DFT results

Lu<sub>2</sub>S<sub>2</sub>Se (#71) | hybrid DFT (HSE06) | E<sub>f</sub>: -2.21 eV/atom